Crystal	Space group	measured	Method	Remark	E_form [eV per atom]
mercury fluoride (HgF₂)	P4₂/mnm	HgF2 (Fm-3m): formation enthalpy = -422.58 kJ/mol (298 K)	PET-MAD-S 1.6+D3(BJ) (machine-learned potential)	-	-1.59
Fe2Pt3Ni3	P4mm	-	GGA-PBE	doubtful: it includes the strain energy of another functional's geometry	-0.14